{"formula": "Sr in place of Zr at the 180° domain wall on (010) in polar orthorhombic (Pca21) ZrO2", "case": "with the tetragonal pattern kept and the polar layers in register, charge -2, defect at (0, 0, 0) of the non-polar parent's cell, one defect per 54 Å² of wall", "xc": "PBEsol on r2SCAN+rVV10 geometries", "remark": "not checked against measurements; the periodic cell distorts the wall's potential step; the wall slides freely from some places; uncorrected for its images' field, which can attract the wall", "defect–wall interaction energy, with attraction counted as positive [eV]": 0.206}
{"formula": "wurtzite Zn₀.₆₇Mg₀.₃₃O with Li on 8.33% of the cation sites and compensating vacancies on 4.17% of the O sites", "case": "cell and ions relaxed to zero stress, single Zn₂₈Mg₁₆Li₄O₄₆ SQS cell", "xc": "DFT-LDA", "remark": "the same calculation in r2SCAN+rVV10 missed its lab check", "high-frequency dielectric constant perpendicular to the c axis": 3.83, "optical dielectric constant along the c-axis": 3.92}
{"formula": "clean (110) surface of tungsten", "case": "reaction HfCl4 → HfCl3* + Cl* at a full inhibitor layer of pyridine (bound by pyridine → C5H4N* + ½ H2; 4.7 per nm²), less one molecule per cell,, slab cell with a surface area of 1.48 nm²", "xc": "optB88-vdW//r2SCAN+rVV10", "remark": "not checked against measurements; the inhibitors move aside, over an unknown barrier", "ΔE_rxn (separated reactants → adsorbed products) [eV]": -0.84}
{"formula": "clean (0001) surface of ruthenium", "case": "reaction [C2H5S]* + HfCl4 → Cl* + [C2H5S]HfCl3 at a full inhibitor layer of ethanethiol (bound by EtSH → C2H5S* + ½ H2; 6.3 per nm²), less one molecule per cell,, 1.57 nm² supercell, gas pressure 10 Pa", "xc": "transition-state theory on rev-vdW-DF2//r2SCAN+rVV10", "remark": "not checked against measurements; no saddle was found; the products lie above the transition state; with estimated vibrations", "log10 of the probability of reaction per gas-surface collision at 250 °C": -10.4}
{"formula": "the 180° domain wall on (010) in polar orthorhombic (Pca21) HfO2", "case": "with the tetragonal pattern reversed and the polar layers shifted by half a cell", "xc": "r2SCAN+rVV10", "remark": "not checked against measurements", "change of P across the DW, with O remaining inside its cation tetrahedron [μC cm⁻²]": 108.0, "expansion normal to the domain wall [pm]": 3}
{"formula": "aqueous conversion of [YCl2(H2O)6]⁺ (dodecahedral, singlet) to [YCl2(H2O)5]⁺ (capped trigonal prismatic, singlet)", "case": "atom balance closed with H2O(liq)", "xc": "ωB97M-V/SMD//B3LYP-D4 with no outer waters", "remark": "not checked against measurements", "standard free energy change ΔG° at 25 °C [kJ mol⁻¹]": 7.1}
{"formula": "gaseous WOCl3", "case": "name: trichlorooxotungsten", "xc": "ωB97X-D3(BJ)", "θ_max(Cl–W–O) [deg]": 118}
{"formula": "CF₂C(O)CC(CF₃)O* on Ir(211)", "xc": "rev-vdW-DF2", "closest C(ads)–Ir(surf) contact [angstrom]": 1.96, "closest O(ads)–Ir(surf) contact [angstrom]": 2.00, "d_max(O-C) within the adsorbate [angstrom]": 1.30, "max. C-C bond length (adsorbate) [angstrom]": 1.55, "d_max(C-F) within the adsorbate [angstrom]": 1.38}
{"formula": "tetragonal Hf₀.₅Zr₀.₅O₂ (P42/nmc) whose cation sites are 12.5% Al and 6.25% Ce and whose O sites are 3.12% vacant for charge compensation", "case": "cell and ions relaxed to zero stress, single Hf₁₃Zr₁₃Al₄Ce₂O₆₂ SQS cell", "xc": "r2SCAN+rVV10", "remark": "the tetragonal cell is distorted, and is tetragonal only on average", "effective coordination number of Al": 4.3, "mean bond length at Al sites [angstrom]": 1.819, "effective coordination number of Hf": 6.6, "mean bond length at Hf sites [angstrom]": 2.133, "effective coordination number of Zr": 6.3, "mean bond length at Zr sites [angstrom]": 2.133}
{"formula": "amorphous multicomponent oxide with In, Ga and Zn cations in a mole ratio of 5:1:6", "case": "O atom (bonded to 2 In and 2 Zn; 2.94 Å from the defect) at an O vacancy holding one H (charge -1; as H on metal; the missing O was bonded to 3 In; nearest metals In at 1.9 Å, In at 2.2 Å, In at 2.4 Å, In at 2.5 Å and Ga at 3.6 Å)", "xc": "r2SCAN meta-GGA", "remark": "not checked against measurements; a learned potential made the glass; it may ionize in a larger cell; metals trap two of the electrons, and in HSE06 such forms are almost never as stable as charge +1; includes a lasting rearrangement of the glass; without the cell's charged background, about 0.2 eV higher per unit of positive charge; with the core hole its sign may differ", "ΔEB(O 1s, initial state) with respect to the pristine-film O average [eV]": -0.15, "O 1s binding energy shift in the initial-state approximation, relative to the same atom without the defect [eV]": -0.17}
{"formula": "copper", "sg": "Fm3̄m", "case": "substrate-free layer, 1.86 nm thick, parallel to the (111) plane, slab of 9 atomic layers, ordered H adlayer (9 atoms/nm²) on the top surface", "xc": "r2SCAN meta-GGA", "remark": "this method missed its lab check on elements' work functions", "WF (avg. of top and bottom faces) [eV]": 4.82}
{"formula": "am-InGaZnO₄", "case": "Zn atom (bonded to 4 O; 2.79 Å from the defect) at interstitial H (charge -1; as H on metal; nearest metals Ga at 1.7 Å, Zn at 1.7 Å, Zn at 2.8 Å, Ga at 3.1 Å and Zn at 3.2 Å)", "xc": "r2SCAN meta-GGA", "remark": "such values missed their lab check; a learned potential made the glass; usually not the lowest form at this charge", "zinc-67 quadrupolar coupling C_Q [MHz]": -21.3, "η (EFG)": 0.67}
{"formula": "Ba3Ir4Ge16", "sg": "I4/mmm", "case": "r2SCAN structure", "xc": "PBEsol + Boltzmann transport with a constant relaxation time", "remark": "the same calculation in r2SCAN missed its lab check on Hall coefficients for a constant mean free path; a component's sign depends on the scattering that is assumed", "ordinary low-field Hall coefficient RH for B ∥ a at 295 K (negative for electrons) [×10⁻¹⁰ m³/C]": 4.81, "weak-field ordinary Hall constant at 295 K for a c-axis field (positive if hole-like) [×10⁻¹⁰ m³/C]": 4.57, "orientationally averaged weak-field ordinary Hall coefficient at 295 K [×10⁻¹⁰ m³/C]": 4.73}
{"formula": "H-covered 4H-SiC(0001̄) with bilayer steps, apart from the reacting sites", "case": "reaction SiHCl3(g) → SiHCl2* + Cl* (dissociative adsorption; SiHCl2 goes to the C atom and Cl to the Si atom) at an atom of a step's edge and a top atom bonded to it (bare Si and bare C), lateral cell area of 2.62 nm²", "xc": "rev-vdW-DF2//r2SCAN+rVV10", "remark": "r2SCAN+rVV10 missed its lab check on barriers", "activation barrier relative to the adsorbed state [eV]": 0.01, "apparent activation energy (TS relative to the separated reactants) [eV]": -0.44, "ΔE‡_rev [eV]": 2.77, "overall energy barrier (largest rise from any state to a later one) [eV]": 0.01}
{"formula": "a-Al₂O₃ (7.2 OH/nm²)", "case": "reaction O-H* + Ru(EtCp)(NC4H4) → O-Ru(NC4H4)* + EtCpH (Ru(EtCp)(NC4H4) = (ethylcyclopentadienyl)(pyrrolyl)ruthenium), 1.11 nm² supercell, gas pressure 10 Pa", "xc": "transition-state theory on optB88-vdW//r2SCAN+rVV10", "remark": "r2SCAN+rVV10 missed its lab check on sticking probabilities; a lower path may exist; an upper limit; one patch of a glass that a learned potential made; the slab has a lower form; with estimated vibrations", "lg(r_net / s⁻¹) per site, competing pathways excluded, T = 150 °C": -22.1, "lg(r_net / s⁻¹) per site, competing pathways excluded, T = 250 °C": -14.7, "lg(r_net / s⁻¹) per site, competing pathways excluded, T = 350 °C": -9.6, "lg(r_net / s⁻¹) per site, competing pathways excluded, T = 450 °C": -6.6}
{"formula": "Co", "sg": "Fm-3m", "case": "free-standing 0.69 nm thick (100) film, 4 atomic layers, 300 K, current along [001]", "xc": "RPBE on rescaled PBEsol geometries", "remark": "not checked against measurements; a lower magnetic state may have been missed", "G_ball/W (ΔEF = -0.2 eV) [G₀/nm]": 12.7, "G_ball/W (ΔEF = -0.1 eV) [G₀/nm]": 13.4, "G_ball/W (ΔEF = +0.1 eV) [G₀/nm]": 13.7, "G_ball/W (ΔEF = +0.2 eV) [G₀/nm]": 13.7}